Computed values

formula; symmetry; case; functional; remark; theoretical energy band gap [eV]
Ge3SiC4; Cm; (010) surface, 9.8 Å film; HSE12; -; 0.00
tetragonal V3Mo4; I4/mmm; -; BEEF-vdW; -; 0.00
tetragonal Zr4CN3; P4/mmm; -; PBEsol; -; 0.00
monoclinic BaSr3Hf2Se8; Pm; -; SOGGA11-X; -; 4.71
tetragonal BaCa3Sb2O; I4mm; -; DD-PBE0; -; 1.45
orthorhombic MgInBr3 (001) surface; Pnma; 7.6 Å slab; HSE06@PBE; -; 3.86
rhombohedral PdNiF2 (11-20) surface; R-3m; 5.7 Å slab; PBEsol; -; 0.00
Pt2Ag; P-3m1; (10-11) surface, 13.6 Å film; optB88-vdW; -; 0.00
rhombohedral nickel trifluoride (11-20) surface; R-3; 7.2 Å slab; HSE06; doubtful: the result may owe much to the strain of another method's geometry; 1.93
monoclinic Po6Bi4As2Se3; C2/m; -; B3PW91; -; 0.24
monoclinic ordered RhAl0.5Ga0.5; P2_1; -; PBEsol; -; 0.00
rhombohedral ordered Ba0.5Sr0.5Te; R3m; -; HISS; -; 2.68